Calculated properties

Task: estimate the r²SCAN result for the (010) surface plane of Ir2Al8Ge in C2/m, monoclinic (t_film = 21.4 Å).
Answer: vacuum work function 4.35 eV

Task: estimate the PBEsol result for the (11-20) surface plane of CrRu3 in P-6m2, hexagonal (t_film = 6.7 Å).
Answer: vacuum work function 4.47 eV

Task: estimate the TASK result for the (100) surface plane of BaPt2Ga2 in P4/nmm, tetragonal (t_film = 8.9 Å).
Answer: vacuum work function 2.87 eV

Task: estimate the LDA result for a (100) film of Ba2In3Bi2 (about 12 Å thick (on the ordered crystal's own axes), with Pb for the outermost Bi).
Answer: vacuum work function 3.16 eV

Task: estimate the HSEsol result for the (100) surface plane of Pt4Ni5 in I4/mmm, tetragonal (t_film = 3.9 Å) (remark: doubtful: the cells may be in different spin or electronic states, so their differences needn't come from the stated change).
Answer: vacuum work function 4.36 eV

Task: estimate the r²SCAN result for the (100) surface plane of Ti2Mo3 in C2/m, monoclinic (t_film = 6.3 Å).
Answer: vacuum work function 3.38 eV

Q: What does HSE06 give for the (110) surface plane of Ru2Ir3Zn in P4/mmm, tetragonal (t_film = 11.5 Å)?
A: The vacuum work function is 5.23 eV.

Q: What does PBEsol+SOC give for a thin film exposing the (010) face of ScZrZn3 (film thickness ~13 Å, plane indexed on the ordered lattice, Mg replacing the outermost Sc atoms)?
A: The vacuum work function is 3.72 eV.

Q: What does r²SCAN give for the (100) surface plane of TaNbSn in I4mm, tetragonal (t_film = 3.5 Å)?
A: The vacuum work function is 3.78 eV.

Task: estimate the BEEF-vdW result for the (010) surface of Pt5Al in Cmmm (17.5 Å film).
Answer: vacuum work function 5.64 eV

Task: estimate the PBEsol result for a thin film exposing the (001) face of Mg2Sc2Zr (film thickness ~11 Å, plane indexed on the ordered lattice, Hg replacing the outermost Mg atoms).
Answer: vacuum work function 4.09 eV

Q: What does PBEsol give for a thin film exposing the (001) face of Fe4Al3 (~10 Å slab cut parallel to the {100} planes of the cubic parent structure)?
A: The vacuum work function is 3.74 eV.

Task: estimate the r2SCAN+rVV10 result for the (001) surface of VAl12 in Im-3 (11.3 Å film) (remark: doubtful: the cells may be in different spin or electronic states, so their differences needn't come from the stated change).
Answer: vacuum work function 4.19 eV

Task: estimate the LDA result for a two-dimensional crystal of MnAsS4.
Answer: vacuum work function 5.60 eV

Task: estimate the r²SCAN result for the (11-20) surface plane of PdCo2NiGe2 in P3m1, trigonal (t_film = 4.0 Å).
Answer: vacuum work function 4.62 eV

Q: What does MS0 give for a (110) film of CdO (about 11 Å thick, with Hg for the outermost Cd)?
A: The vacuum work function is 5.25 eV.

Q: What does HSEsol give for the (100) surface of Hf5N4 in I4/m (10.6 Å film)?
A: The vacuum work function is 2.76 eV.

Task: estimate the HSE06 result for the (101) surface of Y3Ru2Ni in P4/mmm (9.6 Å film).
Answer: vacuum work function 3.07 eV

Q: What does HSE06 give for the (100) surface of Zr6PdIn in I4/mmm (11.0 Å film)?
A: The vacuum work function is 3.74 eV.

Task: estimate the PBEsol result for the (100) surface plane of Ti2PdSi2 in P4/mbm, tetragonal (t_film = 12.4 Å).
Answer: vacuum work function 3.82 eV

Task: estimate the LDA result for the (010) surface plane of MnAlSi in Pnma, orthorhombic (t_film = 7.6 Å).
Answer: vacuum work function 4.23 eV

Task: estimate the r²SCAN result for the (101) surface of ZrTa2Si2 in P4/mbm (9.3 Å film).
Answer: vacuum work function 3.79 eV

Q: What does r²SCAN give for the (10-10) surface plane of Sc6PtSe2 in P-62m, hexagonal (t_film = 19.4 Å)?
A: The vacuum work function is 3.31 eV.

Task: estimate the PBEsol result for the (100) surface plane of CeRu2P2 in I4/mmm, tetragonal (t_film = 8.0 Å).
Answer: vacuum work function 3.93 eV

Q: What does vdW-DF3-opt1 give for the (10-10) surface of Ca2Au3Zn6 in P-62m (19.8 Å film)?
A: The vacuum work function is 3.94 eV.

Q: What does PBEsol give for the (110) surface plane of La2AuCu in Pmn21, orthorhombic (t_film = 7.9 Å)?
A: The vacuum work function is 3.02 eV.

Q: What does PBEsol give for a thin film exposing the (110) face of TiW2Mn (around 9 angstroms thick, outermost titanium swapped out for zirconium)?
A: The vacuum work function is 4.45 eV.

Task: estimate the AM05 result for the (100) surface of β-ZrSi in Cmcm (9.3 Å film).
Answer: vacuum work function 3.48 eV

Q: What does r²SCAN give for a substitutional Sb impurity at the Te site (next to 1 Pt and 2 V) in a sheet of PtV2Te6 (sublattice concentration 1/18)?
A: The vacuum work function is 5.14 eV.

Task: estimate the HSE06 result for the (10-10) surface plane of Mg3VRh4 in R-3m, rhombohedral (t_film = 3.7 Å).
Answer: vacuum work function 3.93 eV

Task: estimate the PBEsol result for the (001) surface plane of Nb6Mo5Cu in Immm, orthorhombic (t_film = 6.7 Å).
Answer: vacuum work function 4.93 eV

Q: What does PBEsol+D3(BJ) give for the (110) surface plane of LiCu2Si in Fm-3m, cubic (t_film = 8.0 Å)?
A: The vacuum work function is 4.02 eV.